DFT results

hybrid DFT (HSE06) run on Ag₂SnSbSe₄ (P2/m), -3.6% biaxial strain in the (001) plane finished: calculated band-gap energy = 0.00 eV
DFT (PBEsol) run on La₂OsFeSi₄ (Amm2) finished: atomic volume = 18.2 Å3/atom